{"compound": "CsLi₂PuBr₆", "space_group": "R3", "method": "HSE06", "calculated smallest valence-to-conduction band separation at the same k-point [eV]": 3.41}
{"compound": "CsNa₂BiBr₆", "space_group": "R3", "method": "r²SCAN+rVV10", "calculated smallest valence-to-conduction band separation at the same k-point [eV]": 3.95, "calculated fundamental gap including spin–orbit effects [eV]": 2.74}
{"compound": "Pr(NO₃)₃·6H₂O", "space_group": "P1̄", "method": "r²SCAN+rVV10", "remark": "4f levels left out", "calculated smallest valence-to-conduction band separation at the same k-point [eV]": 3.87}
{"compound": "MgTe₂O₅", "space_group": "Pbcn", "method": "GW (G₀W₀@r²SCAN)", "calculated smallest valence-to-conduction band separation at the same k-point [eV]": 4.09, "quasiparticle weight at the valence band maximum": 0.79, "quasiparticle weight at the conduction band minimum": 0.81, "calculated fundamental gap including spin–orbit effects [eV]": 4.04, "calculated min. direct gap (incl. SOC) [eV]": 4.04}
{"compound": "alpha-Pb₃V₂O₈", "space_group": "C2", "method": "HSE06", "calculated smallest valence-to-conduction band separation at the same k-point [eV]": 4.08, "calculated fundamental gap including spin–orbit effects [eV]": 3.89, "calculated min. direct gap (incl. SOC) [eV]": 3.94}
{"compound": "BiAsO4", "space_group": "I41/amd", "method": "HSE06", "calculated smallest valence-to-conduction band separation at the same k-point [eV]": 4.93, "calculated fundamental gap including spin–orbit effects [eV]": 4.02, "calculated min. direct gap (incl. SOC) [eV]": 4.07}
{"compound": "V₃O₅F", "space_group": "Pmn2₁", "method": "HSE06", "calculated smallest valence-to-conduction band separation at the same k-point [eV]": 1.51}
{"compound": "LaRhSe3", "space_group": "Pnma", "method": "HSE06", "calculated smallest valence-to-conduction band separation at the same k-point [eV]": 0.71, "calculated fundamental gap including spin–orbit effects [eV]": 0.65}
{"compound": "C₉H₁₁ClCu₂O₁₀", "space_group": "Cmcm", "method": "r²SCAN+rVV10", "calculated smallest valence-to-conduction band separation at the same k-point [eV]": 1.68}
{"compound": "Na₂Ag₂NpTe₄", "space_group": "C2/m", "method": "HSE06", "calculated smallest valence-to-conduction band separation at the same k-point [eV]": 0.74}
{"compound": "NiP3O9", "space_group": "Pccn", "method": "HSE06", "calculated smallest valence-to-conduction band separation at the same k-point [eV]": 1.96}
{"compound": "Fr₂KGa₃F₁₂", "space_group": "R3̄m", "method": "HSE06", "calculated smallest valence-to-conduction band separation at the same k-point [eV]": 7.91, "calculated fundamental gap including spin–orbit effects [eV]": 7.65, "calculated min. direct gap (incl. SOC) [eV]": 7.69}
{"compound": "ScCmCl₆", "space_group": "C2", "method": "HSE06", "calculated smallest valence-to-conduction band separation at the same k-point [eV]": 5.16, "calculated fundamental gap including spin–orbit effects [eV]": 4.67}
{"compound": "AuS", "space_group": "C2/m", "method": "HSE06", "calculated smallest valence-to-conduction band separation at the same k-point [eV]": 1.84, "calculated fundamental gap including spin–orbit effects [eV]": 0.66, "calculated min. direct gap (incl. SOC) [eV]": 1.84}
{"compound": "LiThF₅", "space_group": "I4₁/a", "method": "HSE06", "calculated smallest valence-to-conduction band separation at the same k-point [eV]": 9.36, "calculated fundamental gap including spin–orbit effects [eV]": 9.12, "calculated min. direct gap (incl. SOC) [eV]": 9.14}
{"compound": "K₃AuSe₁₃", "space_group": "P2/c", "method": "HSE06", "calculated smallest valence-to-conduction band separation at the same k-point [eV]": 1.50, "calculated fundamental gap including spin–orbit effects [eV]": 1.38, "calculated min. direct gap (incl. SOC) [eV]": 1.51}
{"compound": "AgHg₃SbO₆", "space_group": "R3̄c", "method": "HSE06", "calculated smallest valence-to-conduction band separation at the same k-point [eV]": 2.14, "calculated fundamental gap including spin–orbit effects [eV]": 2.14, "calculated min. direct gap (incl. SOC) [eV]": 2.14}
{"compound": "NaMoO₃F", "space_group": "P2₁/m", "method": "r2SCAN", "calculated smallest valence-to-conduction band separation at the same k-point [eV]": 3.68}
{"compound": "SrAg₂PuCl₈", "space_group": "P1̄", "method": "HSE06", "calculated smallest valence-to-conduction band separation at the same k-point [eV]": 1.22}
{"compound": "RbLiZnCl₄", "space_group": "P2₁/m", "method": "HSE06", "calculated smallest valence-to-conduction band separation at the same k-point [eV]": 5.82, "calculated fundamental gap including spin–orbit effects [eV]": 5.81}
{"compound": "KNaLaCl₅", "space_group": "C2/c", "method": "HSE06", "calculated smallest valence-to-conduction band separation at the same k-point [eV]": 6.13, "calculated fundamental gap including spin–orbit effects [eV]": 6.05}
{"compound": "KSiSe₃", "space_group": "P1̄", "method": "HSE06", "calculated smallest valence-to-conduction band separation at the same k-point [eV]": 2.50, "calculated fundamental gap including spin–orbit effects [eV]": 2.33}
{"compound": "MnInF₅", "space_group": "C2/c", "method": "HSE06", "calculated smallest valence-to-conduction band separation at the same k-point [eV]": 3.74}
{"compound": "TlBiCuCl₆", "space_group": "C2", "method": "r²SCAN+U+rVV10", "calculated smallest valence-to-conduction band separation at the same k-point [eV]": 1.12, "calculated fundamental gap including spin–orbit effects [eV]": 1.08}
{"compound": "Ba₄CeRh₃O₁₂", "space_group": "C2/m", "method": "HSE06", "calculated smallest valence-to-conduction band separation at the same k-point [eV]": 0.92}
{"compound": "KLuSiS₄", "space_group": "P2₁", "method": "HSE06", "calculated smallest valence-to-conduction band separation at the same k-point [eV]": 4.05, "calculated fundamental gap including spin–orbit effects [eV]": 3.98}
{"compound": "CrTa₂O₅N", "space_group": "C2/m", "method": "HSE06", "calculated smallest valence-to-conduction band separation at the same k-point [eV]": 3.21, "calculated fundamental gap including spin–orbit effects [eV]": 3.14}
{"compound": "ordered Cs₀.₅Na₀.₅BCl₄", "space_group": "P3̄", "method": "HSE06", "calculated smallest valence-to-conduction band separation at the same k-point [eV]": 7.48, "calculated fundamental gap including spin–orbit effects [eV]": 7.44}
{"compound": "AlPS4", "space_group": "I222", "method": "GW (G₀W₀@r²SCAN)", "calculated smallest valence-to-conduction band separation at the same k-point [eV]": 4.80, "quasiparticle weight at the valence band maximum": 0.78, "quasiparticle weight at the conduction band minimum": 0.80}
{"compound": "KH7C3O3", "space_group": "C2/m", "method": "HSE06", "calculated smallest valence-to-conduction band separation at the same k-point [eV]": 6.06, "calculated fundamental gap including spin–orbit effects [eV]": 5.52}
{"compound": "orange HgI₂", "space_group": "P4₂/nmc", "measured": "HgI2 (tetragonal (red), P42/nmc): band gap 2.1 eV (single crystal); HgI2 (tetragonal, P42/nmc): band gap 2.13 eV (300 K, direct)", "method": "r²SCAN+rVV10", "calculated smallest valence-to-conduction band separation at the same k-point [eV]": 1.60, "calculated fundamental gap including spin–orbit effects [eV]": 1.32}
{"compound": "YCr(PO₄)₂", "space_group": "P3̄m1", "method": "r²SCAN+U", "calculated smallest valence-to-conduction band separation at the same k-point [eV]": 3.59}